{"compound": "MoCl5 adsorbed on the α-cristobalite SiO2 (101) surface (4.9 single silanols nm⁻²)", "system": "coverage 0.61 per nm², intact", "method": "RPBE-D3//r2SCAN+rVV10", "remark": "the same calculation in r2SCAN+rVV10 missed its lab check", "adsorption energy (negative if bound) [eV]": -0.71}
{"compound": "hexafluorobutadiene adsorbed on Si(100)-(2×1), with one OH and one H on each dimer, and every OH on the same side of the row", "system": "coverage 0.85 per nm², intact", "method": "RPBE-D3//r2SCAN+rVV10", "remark": "not checked against measurements; at best metastable, as a reacted form is lower in r2SCAN+rVV10", "adsorption energy (negative if bound) [eV]": -0.29}
{"compound": "MoF6 on fluorinated α-Al2O3(0001) with 15.3 bridging F/nm²", "system": "coverage 0.73 per nm², intact", "method": "HSE06-D3//r2SCAN+rVV10", "remark": "not checked against measurements", "adsorption energy (negative if bound) [eV]": -0.34}